Simulation summary

According to DFT (LDA), a neutral Si self-interstitial in orthorhombic GeSi7 (Amm2) (Si-rich environment, 32 atoms per supercell) (remark: doubtful: it includes the strain energy of another functional's geometry) has a defect formation energy of 3.05 eV.

According to SevenNet-l3i5 (machine-learned potential), a neutral Sn-on-Ge antisite in rhombohedral SnZn2GeO6 (R3) (40-atom supercell, referenced to the pure elements) has a defect formation energy of 0.05 eV.

According to DFT-PBEsol, a neutral Ge-on-Zr antisite in orthorhombic TiZrGe2 (Pmma) (32-atom supercell, referenced to the pure elements) has a defect formation energy of 2.24 eV.

At the RPBE level, a neutral Zr self-interstitial in tetragonal SnZrTe (P4/nmm) (24-atom supercell, referenced to the pure elements) (remark: doubtful: it includes the strain energy of another functional's geometry) shows a defect formation energy of 4.70 eV.

At the revPBE+D3(BJ) level, a neutral K vacancy in KO4I (I41/a) (24-atom cell, from the pure elements) (remark: doubtful: it includes the strain energy of another functional's geometry) shows a defect formation energy of 6.69 eV.

According to PBE+D3, neutral H in an interstitial position in demicheleite-(Cl) (BiSCl) (24-atom supercell, referenced to the pure elements) (remark: doubtful: it includes the strain energy of another functional's geometry) has a defect formation energy of 1.11 eV.

At the DFT-PBEsol level, a neutral Si vacancy (site 5 of 5) in Ge3Si5 (Cm) (32-atom cell, Ge-rich) (remark: doubtful: it includes the strain energy of another functional's geometry) shows a defect formation energy of 2.49 eV.

According to MACE-MPA-0 (machine-learned potential), a neutral As vacancy in rhombohedral AlGaNAs (R3m) (28-atom supercell, referenced to the pure elements) has a defect formation energy of 0.11 eV.